PET-MAD-S 1.6+D3(BJ) (machine-learned potential) predicts that a 2D form of Sb₄SSe₂Te₃ (space group Cm, monoclinic) (2 layers) has a cleaving energy of 0.33 J m⁻².